## sublimation 1/2 Ga2(dmae)2Cl4(s) → GaC4Cl2H10NO(g), crystalline molecular solid, P21/c symmetry, primitive-cell Z = 2
rev-vdW-DF2 results
remark: this method missed its lab check on differences between like compounds
change in zero-point energy on sublimation: -4.8 kJ/mol

## solid C13H36Si4 (SMILES C[Si](C)(C)C([Si](C)(C)C)([Si](C)(C)C)[Si](C)(C)C), molecules packed in space group P213, Z(primitive) = 4
rev-vdW-DF2 results
remark: this method missed its lab check on differences between like compounds
change in zero-point energy on sublimation: -3.6 kJ/mol

## sublimation Al2(NHtBu)2Cl4(s) → Al2(NHtBu)2Cl4(g), molecular crystal, SG P21/c, 2 f.u./primitive cell, hypothetical packing modeled on the Ga analog
rev-vdW-DF2 results
remark: this method missed its lab check on differences between like compounds
change in zero-point energy on sublimation: -1.8 kJ/mol

## sublimation In2(C7H17N2O)2(Me)4(s) → In2(C7H17N2O)2(Me)4(g) (C7H17N2O has SMILES CN(C)CC([O-])CN(C)C), molecular crystal, space group P-1, 1 formula unit per primitive cell, an ordered model of a disordered crystal
rev-vdW-DF2 results
remark: this method missed its lab check on differences between like compounds
change in zero-point energy on sublimation: -0.5 kJ/mol

## sublimation 1/2 In2(C2H6NO)2(Me)4(s) → InC4H12NO(g) (C2H6NO has SMILES CN(C)[O-]), molecular crystal, SG P21/c, 2 f.u./primitive cell, hypothetical packing modeled on the Ga analog
rev-vdW-DF2 results
remark: this method missed its lab check on differences between like compounds; the real compound may be bridged, and far less volatile
change in zero-point energy on sublimation: -5.2 kJ/mol

## solid BiBr3, molecular crystal, space group P21/c, 4 formula units per primitive cell
rev-vdW-DF2 results
remark: this method missed its lab check on differences between like compounds; the crystal's bond lengths may be wrong, to judge by measurements
change in zero-point energy on sublimation: -1.6 kJ/mol

## solid Zn(Et)2, crystalline molecular solid, I41md symmetry, primitive-cell Z = 2
rev-vdW-DF2 results
remark: this method missed its lab check on differences between like compounds
change in zero-point energy on sublimation: -3.3 kJ/mol

## solid Cu(C15H21N2)2 (C15H21N2 has SMILES CN=C(C=C(C)[N-]CC(C)C)c1ccccc1), crystalline molecular solid, C2/c symmetry, primitive-cell Z = 2
rev-vdW-DF2 results
remark: this method missed its lab check on differences between like compounds
change in zero-point energy on sublimation: -8.3 kJ/mol

## sublimation of Cu(OAc), one-dimensional polymer, space group P21/m, primitive-cell Z = 4
rev-vdW-DF2 results
remark: this method missed its lab check on differences between like compounds; a free molecule has an imaginary mode
change in zero-point energy on sublimation: -7.3 kJ/mol

## W(C6H6)(CO)3 (solid), crystalline molecular solid, P21/m symmetry, primitive-cell Z = 2
rev-vdW-DF2 results
remark: this method missed its lab check on differences between like compounds
change in zero-point energy on sublimation: -4.4 kJ/mol

## solid Mo(C5H4tBu)2Br2, molecular crystal, space group P21212, 2 formula units per primitive cell
rev-vdW-DF2 results
remark: this method missed its lab check on differences between like compounds
change in zero-point energy on sublimation: -2.9 kJ/mol

## solid Mo(C5H12N2S)(CO)5 (C5H12N2S has SMILES CN(C)C(=S)N(C)C), crystalline molecular solid, P21/c symmetry, primitive-cell Z = 4
rev-vdW-DF2 results
remark: this method missed its lab check on differences between like compounds
change in zero-point energy on sublimation: -5.3 kJ/mol

## solid-to-gas transition 2 NbOCl3 → Nb2Cl6O2, one-dimensional polymer, space group P-421m, primitive-cell Z = 4
rev-vdW-DF2 results
remark: this method missed its lab check on differences between like compounds
change in zero-point energy on sublimation: -2.7 kJ/mol

## sublimation 1/2 Al2(C5H10N)2H4(s) → AlC5H12N(g) (C5H10N has SMILES C1CC[N-]CC1), crystalline molecular solid, P21/c symmetry, primitive-cell Z = 2
rev-vdW-DF2 results
remark: this method missed its lab check on differences between like compounds
change in zero-point energy on sublimation: -6.7 kJ/mol

## solid SiF4, molecular crystal, space group I-43m, 1 formula unit per primitive cell, hypothetical packing copied from the Ge analogue
rev-vdW-DF2 results
remark: this method missed its lab check on differences between like compounds
change in zero-point energy on sublimation: -1.9 kJ/mol

## solid Si2I6, molecular crystal, space group R-3, 1 formula unit per primitive cell
rev-vdW-DF2 results
remark: this method missed its lab check on differences between like compounds
change in zero-point energy on sublimation: -1.1 kJ/mol

## solid Ru(C6H5O)(C5H5) (C6H5O has SMILES [O-]C=C1C=CC=C1), molecular crystal, space group P212121, 4 formula units per primitive cell, hypothetical packing copied from the Fe analogue
rev-vdW-DF2 results
remark: this method missed its lab check on differences between like compounds
change in zero-point energy on sublimation: -4.4 kJ/mol

## solid SiH4, molecular crystal, space group P212121, 4 formula units per primitive cell, hypothetical packing copied from the Ge analogue
rev-vdW-DF2 results
remark: this method missed its lab check on differences between like compounds; the crystal has an imaginary mode
change in zero-point energy on sublimation: -3.4 kJ/mol

## sublimation Al2(NEt2)2(tBu)2Cl2(s) → Al2(NEt2)2(tBu)2Cl2(g), molecular crystal, P-1, Z = 1 per primitive cell, hypothetical packing taken from the Ga analogue
rev-vdW-DF2 results
remark: this method missed its lab check on differences between like compounds
change in zero-point energy on sublimation: -1.8 kJ/mol

## sublimation 1/2 Zn2(C10H24N3O)2(Et)2(s) → ZnC12H29N3O(g) (C10H24N3O has SMILES CN(C)CC([O-])(CN(C)C)CN(C)C), molecular solid crystallizing in P-1, primitive cell containing 1 formula unit
rev-vdW-DF2 results
remark: this method missed its lab check on differences between like compounds
change in zero-point energy on sublimation: -3.6 kJ/mol

## solid Ru(C5H4Br)(C5H5) (C5H4Br has SMILES Brc1ccc[cH-]1), molecular crystal, space group P21/m, 2 formula units per primitive cell
rev-vdW-DF2 results
remark: this method missed its lab check on differences between like compounds
change in zero-point energy on sublimation: -2.7 kJ/mol

## solid Ni(C7H14NS2)2 (C7H14NS2 has SMILES CCCCN(CC)C(=S)[S-]), crystalline molecular solid, P21/c symmetry, primitive-cell Z = 2
rev-vdW-DF2 results
remark: this method missed its lab check on differences between like compounds
change in zero-point energy on sublimation: -4.8 kJ/mol

## solid Zr(C7H7)2Cl2 (C7H7 has SMILES C=Cc1cc[cH-]c1), molecular crystal, space group C2/c, 2 formula units per primitive cell
rev-vdW-DF2 results
remark: this method missed its lab check on differences between like compounds
change in zero-point energy on sublimation: -3.0 kJ/mol

## sublimation 1/2 Al2(OtBu)6(s) → AlC12H27O3(g), molecular crystal, space group P-1, 1 formula unit per primitive cell, hypothetical packing copied from the In analogue, an ordered model of a disordered crystal
rev-vdW-DF2 results
remark: this method missed its lab check on differences between like compounds
change in zero-point energy on sublimation: -4.9 kJ/mol

## solid Hf(C5H5)2Cl2, molecular crystal, space group P-1, 4 formula units per primitive cell, hypothetical packing copied from the Zr analogue
rev-vdW-DF2 results
remark: this method missed its lab check on differences between like compounds
change in zero-point energy on sublimation: -2.6 kJ/mol

## solid C4H11ClGe (SMILES [CH3][Ge]([CH3])([CH3])[CH2]Cl), molecular crystal, space group Pna21, 4 formula units per primitive cell, hypothetical packing copied from the Si analogue
rev-vdW-DF2 results
remark: this method missed its lab check on differences between like compounds
change in zero-point energy on sublimation: -2.8 kJ/mol

## solid Rh(C5Me5)(cod), molecular crystal, SG P21/c, 4 f.u./primitive cell, hypothetical packing modeled on the Co analog
rev-vdW-DF2 results
remark: this method missed its lab check on differences between like compounds
change in zero-point energy on sublimation: -2.4 kJ/mol

## sublimation Cu2(C10H19N2)2(s) → Cu2(C10H19N2)2(g) (C10H19N2 has SMILES CC(C)(C)N=C1CCC(C)(C)[N-]1), crystalline molecular solid, P21/c symmetry, primitive-cell Z = 2
rev-vdW-DF2 results
remark: this method missed its lab check on differences between like compounds
change in zero-point energy on sublimation: -1.3 kJ/mol

## solid-to-gas transition 2 Be(BH4)2 → Be2B4H16, one-dimensional polymer, space group I41cd, primitive-cell Z = 8
rev-vdW-DF2 results
remark: this method missed its lab check on differences between like compounds
change in zero-point energy on sublimation: -7.0 kJ/mol

## the sublimation Ga2(C4H7O3)2(Me)4(s) → Ga2(C4H7O3)2(Me)4(g) (C4H7O3 has SMILES COC(=O)C(C)[O-]), molecular crystal, space group P21/c, 2 formula units per primitive cell
rev-vdW-DF2 results
remark: this method missed its lab check on differences between like compounds
change in zero-point energy on sublimation: -7.8 kJ/mol

## solid Mo(C8H10)(CO)3 (C8H10 has SMILES Cc1cccc(C)c1), molecular crystal, SG P21/m, 2 f.u./primitive cell, hypothetical packing modeled on the Cr analog
rev-vdW-DF2 results
remark: this method missed its lab check on differences between like compounds
change in zero-point energy on sublimation: -3.9 kJ/mol

## SbF3 (solid), molecular crystal, space group Ama2, 2 formula units per primitive cell
rev-vdW-DF2 results
remark: this method missed its lab check on differences between like compounds; the crystal's bond lengths may be wrong, to judge by measurements
change in zero-point energy on sublimation: -1.2 kJ/mol